Computed values

HSE06+D3(BJ) gives ZrTiSe2S2 (No. 11) ((2,2) superlattice) a volume per atom of 21 Å^3/atom.

r2SCAN meta-GGA predicts that MgGeSbAs (No. 81) ((2,2) superlattice) has a reciprocal of the direction-averaged inverse hole effective mass of 0.161 m_0.

PBEsol+SOC predicts that AlB2 (aluminium diboride) (No. 191) has a volume per atom of 8 Å^3/atom.

DFT (PBEsol) predicts that Cs3RbSn4Sb4 (No. 8) has a theoretical bandgap energy of 0.3 eV.